At the r²SCAN+U level, Zn₂CoO₄ [P4₁22] (T = 600 K) shows a κ_L of 5.8 W/mK, a lattice thermal conductivity κ_pure of isotopically pure material of 5.9 W/mK, a phonon thermal conductivity κ_ph in grains of size 100 nm of 3.6 W/mK, a lattice thermal diffusivity (D_lat) of 1.5 mm²/s, a C_V of 3.81 MJ/(m³ K) and a heat-capacity-weighted anharmonic phonon linewidth as a percentage of frequency of 3.7.